Calculated properties

r²SCAN+D3(BJ)-ATM run on Ga4Al3P2As5 [No. 8] finished: calculated largest eigenvalue gap in the neighborhood of the Fermi level = 1.756 eV, calculated gap between the highest occupied and lowest unoccupied levels = 1.756 eV
SCAN+rVV10 run on In3Se2S [No. 12], point defect I_S, on 1 of 6 sublattice sites finished: calculated largest eigenvalue gap in the neighborhood of the Fermi level = 0.703 eV, calculated gap between the highest occupied and lowest unoccupied levels = 0.000 eV
DFT (r2SCAN) run on TiGeO4 [No. 14] finished: cell volume per atom = 9.9 Å³ per atom
r²SCAN+SOC run on La2Rh4GaSn3 [P-4m2], neutral Rh vacancy (site 2 of 3), 30-atom cell finished: N(E) within ~0.4 eV of EF = 0.616 states/eV per atom
DFT (r2SCAN) run on Y2RuNiGa4 [Amm2], neutral H interstitial, 32-atom cell finished: N(E) within ~0.4 eV of EF = 0.534 states/eV per atom
HSE12s run on Pd4AgO8 [No. 12] finished: N(E) within ~0.4 eV of EF = 0.464 states/eV per atom
optPBE-vdW run on La2Zn4SnGe3 [No. 21], point defect Si_Ge (4-fold site), on 1 of 9 sublattice sites (remark: doubtful: it includes the strain energy of another functional's geometry) finished: substitution energy E_sub = 0.35 eV
rev-vdW-DF2 run on Sn2GeSi [I-42d], (110) surface, 6.4 Å film, hydrogen-capped finished: VBM depth below vacuum = 4.78 eV
MACE-MPA-0+D3(BJ) (machine-learned potential) run on CdHg2STe2 [No. 5], point defect v_Te^{0}, 24-atom cell, μi = μi(pure element) finished: defect formation energy = 1.31 eV
hybrid DFT (HSE06) run on ScSbTe (001) surface [No. 62], d_slab = 14.5 Å finished: VBM depth below vacuum = 4.84 eV
DFT (r2SCAN) run on Mg2CdZnO4 [I-42m], (100) surface, 9.4 Å film finished: EA = 5.96 eV
DFT (r2SCAN) run on Ce2S3 (dicerium trisulfide), thin (001)-oriented layer, roughly 8 angstroms thick finished: magnetization M = 0.40 μB/atom
DFT (r2SCAN) run on Zr2NiIr3 [No. 166] finished: calculated band gap = 0.00 eV
PET-MAD-S 1.6 (machine-learned potential) run on Pb6CdSnS8 [No. 10], point defect v_S^{0} (next to 5 Pb and 1 Sn), 32-atom cell, μi = μi(pure element) finished: defect formation energy = 2.64 eV
TM run on Zr4RhGa [No. 97], point defect Rh_Zr^{0}, 24-atom cell, μi = μi(pure element) (remark: doubtful: it includes the strain energy of another functional's geometry) finished: defect formation energy = 0.14 eV
DFT (r2SCAN) run on FeF3 (iron trifluoride) [No. 141], point defect Pb_Fe, on 1 of 8 sublattice sites finished: net spin magnetization integrated over the cell = 4 Bohr magnetons, highest spin moment of any atom = 4.166 Bohr magnetons
DFT-PBEsol run on Ca5PdAg4 [P4/mmm], (110) surface, 7.6 Å film finished: vacuum work function = 2.95 eV
r²SCAN+rVV10 run on Mg3Ni4P4 [No. 12], point defect Co_Ni, on 1 of 12 sublattice sites finished: N(E) within ~0.4 eV of EF = 0.403 states/eV per atom
DFT-PBEsol run on AuCu3-type uranium trialuminide (111) surface, d_slab = 9.7 Å (remark: not the ground state; doubtful) finished: magnetization M = 0.13 μB/atom
SevenNet-0 (machine-learned potential) run on CoC6N6H3 [P-31m], neutral Li interstitial, 32-atom cell, from the pure elements finished: defect formation energy = -3.30 eV
DFT (r2SCAN) run on LiZnCl3, point defect v_Cl^{0} (4-fold site) in a sheet, simulation box of 40 atoms finished: vertical distance between the top and bottom atoms = 7.546 angstrom, average nearest-neighbor outward relaxation at the defect site = 0.031 angstrom, largest atomic shift in the host crystal = 0.619 angstrom
DFT-PBEsol run on Hf9Zr13Ta2N24 [No. 143], two widely spaced dopants (remark: doubtful: the reference from which the result counts may be unsound) finished: energy of the pair relative to the two isolated defects = -0.023 eV
DFT-PBEsol run on Ba2YMoO6 [No. 225], point defect Sn_Mo, on 1 of 4 sublattice sites finished: substitution energy E_sub = 0.82 eV
MS2 run on HgTlInPbBr4 [No. 8] finished: hole effective mass (harmonic mean over directions) = 0.617 m0
hybrid DFT (HSE06) run on Ba6PtNi [No. 163] finished: N(E) within ~0.4 eV of EF = 0.697 states/eV per atom
hybrid DFT (HSE06) run on RaAs3 [No. 12], point defect Rb_Ra, on 1 of 8 sublattice sites (remark: doubtful: it includes the strain energy of another functional's geometry) finished: substitution energy E_sub = 1.60 eV
hybrid DFT (HSE06) run on La8AsTe4S3 [No. 166], point defect Br_S, on 1 of 6 sublattice sites finished: substitution energy E_sub = 1.85 eV
DFT-PBEsol run on CsO3Br [R3m], Se substituting for Br, 1 in 9 finished: net spin magnetization integrated over the cell = 1 Bohr magnetons, highest spin moment of any atom = 0.190 Bohr magnetons
DFT (r2SCAN) run on NdPd3S4 [No. 223] finished: N(E) within ~0.4 eV of EF = 0.355 states/eV per atom, DOS spin polarization near EF = 25.68 %, highest spin moment of any atom = 2.735 Bohr magnetons
DFT (r2SCAN) run on ferroelectric RDP (RDP), point defect v_H^{0}, simulation box of 32 atoms finished: net spin magnetization integrated over the cell = 1 Bohr magnetons, highest spin moment of any atom = 0.478 Bohr magnetons
DFT-PBEsol run on Mn5Si3-type Zr5Si3, point defect Fe_Zr (8-fold site), on 1 of 20 sublattice sites finished: substitution energy E_sub = 1.47 eV
DFT (LDA) run on CsScMnBr6 [P312], Cl substituting for Br, 5.56% Cl finished: net spin magnetization integrated over the cell = 15 Bohr magnetons, highest spin moment of any atom = 4.771 Bohr magnetons